First-principles data

compound	space group	system	functional	remark	result	experiment
InGaS3	P63/mmc, #194	-	DFT (r2SCAN)	-	electron effective mass m* 0.07 m_0	-
HfPdZnSi2	I-4m2, #119	-	hybrid DFT (HSE06)	-	average volume per atom 15.3 Å³/atom	-
A15 Mo3Sn	Pm-3n	+1.6% biaxial strain in the (110) plane	vdW-DF-cx	-	near-Fermi-level density of states (DOS, window half-width ≈ 0.2 eV) 0.615 states/eV per atom; strain energy Es 9.599 meV atom⁻¹; average in-plane stress (tensile positive) 5.990 GPa	-
ordered LiCl0.5I0.5	I-42d, #122	under biaxial strain of -3% in the (001) plane	vdW-DF3-opt1	-	average volume per atom 24.8 Å³/atom	-
IrCo7	Fm-3m, #225	-	DFT-PBEsol	-	C44 173.8 GPa; largest single-site spin moment (m_max) 1.890 μ_B; Poisson's ratio (Hill) 0.275; longitudinal wave speed cL in a polycrystal 5.954 km s⁻¹; polycrystalline transverse sound velocity 3.316 km s⁻¹; θD from the mean sound velocity 494.7 K	-
AgPbAlTe3	Cm, #8	-	TM	doubtful: it includes the strain energy of another functional's geometry	enthalpy of formation -0.16 eV atom⁻¹	-
CrCoPd2	P4/mmm, #123	-	DFT (r2SCAN)	-	volumetric mass density 9.569 g/cm3; mean nearest-neighbour distance 2.671 angstrom	-
LuAgSSe	R-3m, #166	under biaxial strain of +3% in the (11-20) plane	DFT-PBEsol	-	lowest q = 0 optical phonon frequency ν_opt (minus sign if imaginary) 41.10 cm^-1	-
SrBi2O4	R-3m	-	rVV10	-	unit-cell edge length a 4.027 angstrom; c-axis lattice parameter 29.55 angstrom; volumetric mass density 6.834 g/cm3; mean nearest-neighbour distance 2.209 angstrom; shortest Sr–neighbor distance in the first coordination shell 2.580 angstrom; d_max from Sr to its first coordination shell 2.580 angstrom	SrBi2O4 (C2/m): density 7.392 g/cm³ (from XRD lattice parameters)
ordered Ta0.6Nb0.4	R-3m, #166	-	DFT (r2SCAN)	-	enthalpy of formation 0.00 eV atom⁻¹	-
ScAlGe	I4/mmm, #139	-	r2SCAN+rVV10	-	near-Fermi-level density of states (DOS, window half-width ≈ 0.2 eV) 0.373 states/eV per atom	-
ScPdAu4	C2/m, #12	-	DFT (r2SCAN)	-	enthalpy of formation -0.51 eV atom⁻¹	-
ordered Hg0.75Zn0.25Te	I-42m, #121	-	Stillinger-Weber (force field)	-	C44 18.89 GPa; Poisson's ratio (Hill) 0.343; longitudinal wave speed cL in a polycrystal 2.944 km s⁻¹; polycrystalline transverse sound velocity 1.440 km s⁻¹; θD from the mean sound velocity 151.2 K	-
V4WRu	P4/mmm, #123	-	MACE-MPA-0 (machine-learned potential)	-	G_VRH 97.43 GPa; Young's modulus (Voigt–Reuss–Hill average) 260.5 GPa; C11 417.9 GPa; C12 181.8 GPa; C13 191.0 GPa; C33 434.0 GPa	-
Na2SrGeBr6	R3, #146	-	TPSSh	-	average volume per atom 32.2 Å³/atom	-
CuHf3N4	Pm-3m, #221	-	DFT-PBEsol	-	volumetric mass density 12.33 g/cm3; mean nearest-neighbour distance 2.226 angstrom; unit-cell edge length a 4.452 angstrom; average nearest-neighbor distance at the 6-coordinate Cu site 2.226 angstrom	-